Computed values

Calculations on aqueous-phase Si–H bond scission by H2O with NH3 assistance in the Si model cluster SiH(SiH3)2-H (associative pathway, 3 additional explicit waters, etchant concentration 1 mol/L) with ωB97M-V/C-PCM//B3LYP-D4 (remark: this method missed its lab check) yield a maximum Gibbs energy rise from the reactants or any minimum to a later transition state at 25 °C of 100.0 kJ/mol and a log10 k (Eyring, per bond, k in s⁻¹, 25 °C, 1 M etchant) of -4.7.
With B3LYP-D4/C-PCM, we obtain for the aqueous cleavage of the In-O bond of [In(OH)3-OSi(OH)3]⁻ (a cluster model of a silicate of In) by H2O2 (keeping its O-O bond) (3 added explicit waters, c(etchant) = 1 mol/L, via initial addition of the new group to the metal) (remark: this method missed its lab check; the metal has fewer neighbors than in many solids, so may react far more easily than its film; the metal may hold too few waters; ωB97M-V's barriers on metals are below measured ones; forms with a further bridge, which can be much lower, were left out) a free energy rise between the two structures that determine the ωB97M-V barrier (25 °C) of 31.6 kJ/mol.
With r2SCAN+rVV10//rev-vdW-DF2, we obtain for CNH* → NH* + C* on Si-terminated CoSi2(111) (remark: the same calculation in rev-vdW-DF2 missed its lab check; the surface itself rearranges) an activation barrier relative to the adsorbed reactant of 1.65 eV.
Calculations on a free-standing (001) film of 4 cation layers cut from polar orthorhombic (Pca21) HfO2 (polar axis c, with 1 × (F⁻ added on the positive face and O replaced by F on the negative face) per 26 Å² cell) with r2SCAN+rVV10 (remark: the same calculation in HSE06 missed its lab check; the k-mesh can miss a band edge) yield an E_vac − E_VBM(bulk) at the positive polar surface of 6.93 eV and a bulk-based ionization potential (IP) of the negative polar face of 8.01 eV.
With r2SCAN+rVV10//rev-vdW-DF2, we obtain for the reaction of adsorbed Ta(NH2)Br3 with adsorbed H to form adsorbed Ta(NH2)Br2 and HBr on the N-terminated (10-11) surface of ε-TaN (remark: this method puts whole depositions too far uphill) a ΔEr (each adsorbed species calculated separately) of 2.24 eV.
With RPBE//rev-vdW-DF2, we obtain for HCN(ads) → CN(ads) + H(ads) on the Ru(10-11) surface (remark: not checked against measurements) a ΔEr (each adsorbed species calculated separately) of -0.34 eV.
Calculations on the W-W contact between bcc (001) faces with interfacial O at 8.3 at/nm² (bottom layer named first, in-plane close-packed directions parallel) with PBEsol + Landauer transport (remark: the same calculation in r2SCAN missed its lab check on sharp joins of pure metals; an idealized interface; a lower structure may exist) yield an ASR (area-specific resistance) of 1.25 fΩ m², an average probability of electron reflection of 54.5 % and an area-normalized Landauer conductance of 0.4362 ×10¹⁵ S/m².
Calculations on the gas-phase ligand exchange SiH(CH3)3 + Al(CH3)3 → Si(CH3)4 + AlH(CH3)2 with PBE0-D3(BJ)//ωB97X-D3(BJ) (remark: not checked against measurements) yield a 298 K activation enthalpy for the singlet channel measured from the separated-reactant asymptote of 78.9 kJ/mol.
Calculations on the aqueous conversion of [TiO(C2O4)(OH)2]²⁻ (distorted square pyramidal, singlet, ligand bound by 2 carboxyl O) to [Ti(C2O4)(OH)4]²⁻ (octahedral, singlet, ligand bound by 2 carboxyl O) (balanced by liquid water; ligand, in any protonation state: oxalate) with PBE0-D3(BJ)/SMD//B3LYP-D4 with no outer waters (remark: not checked against measurements) yield a ΔG° at 25 °C of 15.3 kJ/mol.
Calculations on the reaction Si-O + HCl → Si-Cl + H-O of one molecule with one Si-O bond in FSG (SiOF) with 7 at.% F (modeled as Si36F8O68) (at one 1.59 Å bond picked as typical, with the attacked Si bonded to 1 F and 3 O, and the leaving O to 2 Si at an angle of 153° to the bond) with transition-state theory on r2SCAN+rVV10 (remark: not checked against measurements; the glass is a bond-switching model; may be several orders of magnitude too high; rough, as the saddle's unstable mode wasn't resolved; the attacked bond doesn't fully break; no tunnelling or back reaction) yield a log10 of the reaction rate constant k in s⁻¹ at 25 °C, starting from the molecular precursor state beside the bond of -22.9 and a log10 of the reaction rate per bond in s⁻¹ at 25 °C, in equilibrium with the gas at 1 bar of -25.2.
With r2SCAN+rVV10, we obtain for the band of the Si-H stretch of SiH bonded to B and two Si (one mode per cell) at the reacting site after the step BH3(g) + H* → BH2* + H2(g) (at a surface Si atom) on (2×1) phase of H-covered Si(001) (computational cell 2.4 nm² in area) (remark: the product may have lower forms) an avg. bond length (stretching bonds) of 1.499 Å and a longitudinal Cartesian force constant between the bonded atoms of 15.4 eV/Å².
Calculations on SiH(NMe2)3 adsorbed on amorphous InGaZnO4 with 6.9 OH per nm² (non-dissociative adsorption, θ = 0.86 nm⁻²) with r2SCAN+rVV10 (remark: not checked against measurements; one small patch, and a learned potential made the glass; the surface is metastable, as it has a lower form; at best metastable, as a reacted form is lower in r2SCAN+rVV10) yield an adsorption energy E_ads (negative = exothermic) of -1.23 eV.